Calculated properties

- Ti₃SiO₈ (Cmmm), sheared by +3.6% between the [010] and [100] axes: DFT-PBEsol ⟨d_NN⟩ 1.858 angstrom, minimum first-shell coordination distance d_min of O 1.788 angstrom, longest O bond length in the first coordination shell 1.979 angstrom
- NbRuO₄ (P2₁/c): LAK (remark: doubtful) DOS near E_F (about ±0.4 eV) 0.364 states/eV per atom, spin polarization near the Fermi level -84.84 %
- Ni₂RhFe (P3m1): MACE-MPA-0 (machine-learned potential) volume per atom 12.3 A^3/atom
- B₃PSb₂ (P3m1): PET-OMat-S (machine-learned potential) volume per atom 16.1 A^3/atom